Sr2In2O5 [Pbcm] | HSE | calculated least direct gap 3.15 eV
Sm2Mn2O7 [Fd-3m] | HSE (remark: 4f levels left out) | calculated least direct gap 2.45 eV
Sr2La2O5 [Cmcm] | HSE | calculated least direct gap 4.58 eV
silver thioarsenate [I-42m] | HSE | calculated least direct gap 1.52 eV
K3GdI6 [C2] | HSE | calculated least direct gap 4.36 eV | calculated band gap with spin-orbit coupling 3.81 eV
Ruddlesden–Popper Na2Gd2Ti3O10 | r²SCAN+U | calculated least direct gap 2.76 eV
BaSn4O9 [P321] | HSE | calculated least direct gap 3.71 eV | density 5.57 g/cm³ | energy above competing phases 121 meV/atom
LuInO3 [Ibca] | r²SCANh | calculated least direct gap 3.48 eV | calculated band gap with spin-orbit coupling 3.40 eV | density 8.33 g/cm³ | energy above competing phases 28 meV/atom; vs lab value: LuInO3 (P63cm): density = 8.3 g/cm³